Simulation summary

BaSr2Mn2O5 (space group Immm) by PBE+U -> volume 16.1 Å³/atom
orthorhombic C1 Cr1 Mn2 P1 (space group Cmcm) by PBE -> volume 10.6 Å³/atom
PbTaTe3 (space group P63/mmc), at 3 GPa by SevenNet-0 (machine-learned potential) (remark: doubtful: it relaxed to a cell whose proportions differ from the given one's by over 8%) -> volume 28.6 Å³/atom
PtNiGe3 (space group P3m1) by SevenNet-0 (machine-learned potential) -> volume 16.4 Å³/atom
tetragonal C1 N1 Zr2 (space group P4/mmm) by PBE -> volume 12.6 Å³/atom
monoclinic C2 Ta1 Zr1 (space group P2/m) by MACE-MPA-0 (machine-learned potential) -> volume 12.0 Å³/atom
tetragonal Ba2 O6 Ti1 Zr1 (space group P4/mmm) by PET-OMat-S (machine-learned potential) -> volume 14.2 Å³/atom
orthorhombic Ga4 Nd1 Ni1 (space group Cmcm) by PBE -> volume 18.1 Å³/atom
trigonal Bi1 Ca1 Mg2 P1 (space group P3m1), (11-20) in-plane biaxial strain of +1.2% by PBEsol -> volume 25.5 Å³/atom
tetragonal Al2 Ga1 N4 Sc1 (space group P-42m) by PBEsol -> volume 11.6 Å³/atom
tetragonal Br2 Ge1 I1 Rb1 (space group P4/mmm), at p = 8 GPa by PBE+D3(BJ)-ATM -> volume 28.5 Å³/atom
rhombohedral C2 Si1 Zr1 (space group R3m) by PBEsol -> volume 13.1 Å³/atom